DFT results

Formula & System & Functional & Remark & ⁷¹Ga quadrupolar coupling constant C_Q [MHz] \\
\hline
amorphous InGaZnO$_{4}$ quenched at 270 K/ps & Ga atom (bonded to 4 O at 1.78 to 1.89 Å), defect-free, quenched sample 1 & LAK on r2SCAN geometries & such values missed their lab check; a learned potential made the glass & -19.3 \\